First-principles data

DD-r2SCAN run on alpha-GaN, interstitial nickel atom (Ni_i), net spin 2 μB at charge +2 and 1 μB at charge +1 (remark: such values missed their lab check) finished: E_rel (q = +2, from the q = +1 geometry) = 1.19 eV, E_rel (q = +1, from the q = +2 geometry) = 0.89 eV
r2SCAN-D4//ωB97X-D3(BJ) run on gas-phase dissociative electron attachment e⁻ + HfBr(NMe2)3 → Hf(NMe2)3⁻ + Br (remark: not checked against measurements) finished: thermochemical threshold Eth(0 K) = 4.94 eV
r2SCAN run on polar o-Hf0.5Zr0.5O2 with 6.25% of the cations replaced by Cd and 3.12% of the O sites left vacant as compensation, stress-free, one quasi-random Hf15Zr15Cd2O62 cell, single domain, axis 1 the long one and 3 along the polarization as counted from fluorite (remark: not checked against measurements) finished: piezoelectric strain coefficient d33 = -1.0 pm/V, piezoelectric strain coefficient d31 = -2.3 pm/V, piezoelectric strain coefficient d32 = -2.8 pm/V, piezoelectric strain coefficient d15 = -2.1 pm/V, piezoelectric strain coefficient d24 = 7.2 pm/V, piezoelectric strain coefficient d33,f of a laterally clamped film, along c = -2.67 pm/V
ωB97X-D3(BJ) run on precursor complex in the gas-phase ligand metathesis of TaBr5 with AlCl3 giving TaBr4Cl and AlBrCl2, singlet finished: Al–Br distance (bond formed in the reaction) = 2.50 Å, Mayer bond order for the aluminum–bromine bond established in the course of the reaction = 0.55
r2SCAN+rVV10//rev-vdW-DF2 run on Pd2B [No. 58] (remark: not checked against measurements; counts from a falsely ferromagnetic state of an element) finished: free energy of formation at 200 °C from harmonic phonons = -0.295 eV atom⁻¹, free energy of formation at 300 °C from harmonic phonons = -0.298 eV atom⁻¹, free energy of formation at 400 °C from harmonic phonons = -0.302 eV atom⁻¹
LDA on r2SCAN+rVV10 geometries run on short-circuited CoAl(001)/wz-Al0.67Sc0.33N(0001)/CoAl(001) heterostructure with each electrode terminated by its Co plane, 8 cation planes thick, ordered alloy with zigzag chains of the rarer cation, CsCl-type CoAl strained to fit the film, abrupt single-domain model (remark: the same calculation in r2SCAN+rVV10 missed its lab check; sensitive to spin; a band edge may be pinned at the Fermi level; includes any change in the interface's bonding) finished: Φn(P away from electrode) − Φn(P toward electrode) = 1.03 eV
PBEsol run on body-centered cubic W, titanium–vacancy complex (TiW–VW), in the lowest form on its migration path (remark: a rival form or path lies close; this method missed its lab check) finished: defect relaxation volume = -6.1 Å3
scalar-relativistic r2SCAN run on isolated neutral Ca–Ti atom pair, lowest electronic state found, the interaction energy over the bare nuclei's repulsion (remark: not checked against measurements; r2SCAN's free Ti atom has a configuration that isn't the lowest in CCSD(T)) finished: screening function χ at an internuclear separation of 2.4 Å = -0.000147
LAK run on F_i in a stack of amorphous SiO2 between Ru(0001) electrodes at 1.1 excess O per square nanometre, 8.2 Å from the electrode's outer plane at interface 1, in the amorphous SiO2, 10.5×10¹³ per cm² (remark: one site in one model; includes another atom's leaving its site; a lone defect's would differ; only one void was searched; not checked against measurements) finished: E_form (EF = electrode Fermi level, μ referenced to molecular F2) = -3.10 eV
r2SCAN + Boltzmann transport with a constant relaxation time run on Y3Ni6Ga2 [No. 229], r2SCAN structure (remark: this method missed its lab check on Hall coefficients for a constant mean free path) finished: low-field Hall coefficient R0 at T = 295 K = -8.12 ×10⁻¹⁰ m³/C
B3LYP-D4/C-PCM run on the aqueous cleavage of the Si-N bond of Si(OH)3-NH2 (a cluster model of silicon nitride) by HF with HCl, 3 further explicit waters, etchant at 1 mol/L, its parts already together, associative path (remark: this method missed its lab check; ωB97M-V's Si-N barriers are far below those from measured etch rates) finished: Gibbs free energy at 25 °C of the upper point relative to the lower point (points taken from the ωB97M-V barrier) = 12.7 kJ/mol
r2SCAN-D4//PBE0-D3(BJ) run on gas-phase reaction InCl2(O2CH) → InHCl2 + CO2 (remark: not checked against measurements) finished: molar enthalpy of reaction, Δ_rH_m, at 298 K = 69.5 kJ/mol
r2SCAN+rVV10 run on SiPh(OMe)3 adsorbed on β-Si3N4(0001) with 6.0 NH2 and 6.0 NH per nm², coverage 0.67 per nm², intact (remark: not checked against measurements) finished: adsorption energy (negative if bound) = -0.79 eV
RPBE + transition-state theory with r2SCAN vibrations run on Zr3Al [No. 221], zirconium-site vacancy (VZr) (remark: the same calculation in r2SCAN missed its lab check on diffusion in compounds) finished: log10 of the defect diffusion coefficient in cm²/s at 300 °C = -10.2
HISS + one-dimensional multiphonon theory with HSE06 coupling run on m-HfO2, arsenic-on-oxygen substitution (AsO), on the O site with 4 Hf neighbours at a mean 2.20 Å, net spin 0 μB at charge +3 and 1 μB at charge +2, in a metastable form at charge +2 (remark: it has rearranged away from the named sites; one charge is never the lowest (negative U); from an extrapolated curve; near or past the s-wave limit, so it only shows fast capture; such values missed their lab check badly, and real capture can be far faster) finished: direct MPE electron capture cross section at 300 K (initial charge +3) = 3e-14 cm²
r2SCAN+rVV10 run on H-containing amorphous SiBCN (8 at.% H, simulated as Si28B24N54C8H10), reaction Si-C + H2O → Si-OH + H-C of one molecule with one Si-C bond, at one 1.9 Å bond picked as typical, with the attacked Si bonded to 2 N and 2 C, and the leaving C to 2 B and 2 Si at angles of 95°, 115° and 130° to the bond, at the transition state (remark: the glass is a bond-switching model; other bonds change too; the attacked bond doesn't fully break) finished: ν_imag (rest of the glass frozen) = 1095 1/cm, d(Si–C) between the attacked and leaving atoms = 2.02 Å, r(Si_attacked–O_molecule) = 2.42 Å, d(O_molecule–H_transferred) = 1.33 Å, C(leaving)–H(transferred) distance = 1.38 Å
r2SCAN run on interstitial H in the SiO2/Si(110) interface region, 3.4 Å into the Si from interface 2, bonded to 2 Si at charge +1, bonded to 1 Si at charge -1, Fermi level at the VBM of Si, against H2 molecules (remark: one site in one model; its depth differs with its charge; not checked against measurements) finished: ΔHf (q = +1) = 0.85 eV, ΔHf (q = -1) = 2.18 eV
RPBE run on Cl at the Σ5 symmetric tilt grain boundary on the (210) plane with [001] tilt axis in fcc Rh, one solute atom per 0.81 nm² (remark: only its sign in r2SCAN was checked against measurements) finished: Δ(2γ_int) per solute atom in the Rice-Wang model, solute at its most stable site on either fracture surface (negative = embrittling) = -3.65 eV
PBEsol run on C on O's site in a stack of amorphous HfO2 between Ru(0001) electrodes, 1.3 Å from the electrode's outer plane at interface 1, at a site bonded to 3 Hf + 1 Ru, 10.5×10¹³ per cm² (remark: one site in one model; the defect moves or rebonds away from this site; includes another atom's leaving its site; includes a wider rearrangement of the stack; not checked against measurements) finished: formation energy E_form at the metal electrode's Fermi level (chemical potentials from graphite and the O2 molecule) = 3.54 eV
rev-vdW-DF2 run on HCl* + * → Cl* + H* on Al/Ir-terminated IrAl(110), with * a surface site (remark: not checked against measurements) finished: energy change of the surface reaction, each species adsorbed on its own = -1.37 eV
LDA run on (111)-oriented SrTiO3/BaZrO3 perovskite superlattice, 3 and 1 cation planes in turn, stress-free, space group P1, pseudocubic axes a ≤ b ≤ c (remark: not checked against measurements) finished: lattice constant a = 3.920 Å, b-axis lattice constant = 3.925 Å, c lattice parameter = 3.947 Å, V/Z = 60.73 Å3, average bond angle at the anions bridging octahedra = 169.8 deg, maximum deviation of the cell angles from 90° = 0.1 deg
rev-vdW-DF2//r2SCAN+rVV10 run on otherwise H-covered Si(110), reaction SiH3CH3(g) → SiH3* + CH3* (dissociative adsorption) at two top atoms that surface each other across a trough (bare Si and bare Si), 1.25 nm² cell (remark: not checked against measurements) finished: adsorption energy before reaction (negative if bound) = -0.25 eV, energy of the product relative to the separated reactants = -2.21 eV
r2SCAN+rVV10 run on hydroxylated (101) face of α-cristobalite SiO2 with 4.9 OH nm⁻² present as single silanols, band of the O-H stretch of hydrogen-bonded OH bonded to Si (the lower in wavenumber of 2 such; one mode per cell) at the reacting site after the step O-SiH2I* + H2O → O-SiH2(OH)* + HI (earlier: SiH2I2 binds at O-H and loses I as HI), 1.6 nm² cell (remark: such values missed their lab check in r2SCAN+rVV10; the product may have lower forms) finished: ν̃_harm = 3440 1/cm, harmonic wavenumber ν̃ of the deuterated analogue (D instead of H) = 2507 1/cm
RPBE//rev-vdW-DF2 run on CH2CHCHCHO* dissociation to CH2CHCHCO* + H* at the (211) surface of iridium finished: barrier height from the adsorbed reactant to the transition state = 0.68 eV
transition-state theory with Eckart tunneling on ωB97M-V//ωB97X-D3(BJ) run on gas-phase abstraction Rh(Me-amd)(CO)2 + H → Rh(CH3NC(CH3)NCH2)(CO)2 + H2, Me-amd: N,N'-dimethylacetamidinate (remark: not checked against measurements) finished: log10 of the high-pressure-limit rate constant (cm³ molecule⁻¹ s⁻¹) at 100 °C = -12.9, log10 of the high-pressure-limit rate constant (cm³ molecule⁻¹ s⁻¹) at 200 °C = -12.5, log10 of the high-pressure-limit rate constant (cm³ molecule⁻¹ s⁻¹) at 300 °C = -12.2, log10 of the high-pressure-limit rate constant (cm³ molecule⁻¹ s⁻¹) at 400 °C = -11.9
r2SCAN-D4//ωB97X-D3(BJ) run on dissociative (e,2e) ionization of gas-phase Al(SiH3) to SiH3⁺ and neutral Al (remark: not checked against measurements) finished: thermochemical threshold Eth(0 K) = 10.55 eV
scalar-relativistic r2SCAN run on isolated neutral C–Sc atom pair, lowest electronic state found, the interaction energy over the bare nuclei's repulsion (remark: not checked against measurements) finished: screening function χ at an internuclear separation of 0.8 Å = 0.0269, screening function χ at an internuclear separation of 0.9 Å = 0.0167, screening function χ at an internuclear separation of 1 Å = 0.0100, screening function χ at an internuclear separation of 1.1 Å = 0.00560, screening function χ at an internuclear separation of 1.2 Å = 0.00264, screening function χ at an internuclear separation of 1.3 Å = 0.000554
ωB97X-D3(BJ) run on gaseous SiClI3⁺, doublet, rearranged, cation of: chlorotriiodosilane finished: silicon–chlorine distance = 1.988 Å, shortest silicon–iodine distance = 2.337 Å
scalar-relativistic Hartree-Fock run on an isolated pair of neutral V and I atoms, lowest electronic state found, relative to the separate atoms (remark: not checked against measurements) finished: V(r = 2.2 Å) = -0.707 eV
LDA run on monoclinic Hf0.5Zr0.5O2, space group P21/c, with Si substituted on 3.12% of the cation sublattice, stress-free, one quasi-random Zr16Hf15SiO64 cell (remark: not checked against measurements) finished: tr(ε∞)/3 = 5.11
PBEsol run on Al/Ta co-substituted Pca2₁ HfO2 (Al on 6.25% of cation sites, Ta on 6.25% of cation sites), (001) film at -2% biaxial strain, one quasi-random Hf28Al2Ta2O64 cell, single domain, axis 1 the long one and 3 along the polarization as counted from fluorite (remark: not checked against measurements) finished: clamped-film piezoelectric coefficient d33,f along the film normal = -2.00 pm/V
rev-vdW-DF2 run on 3-atom copper nucleus on the surface of monolayer WSe2, unreacted with the surface (remark: the same calculation in r2SCAN+rVV10 missed its lab check) finished: energy of the heaped or upright form less the flat-lying form = -0.23 eV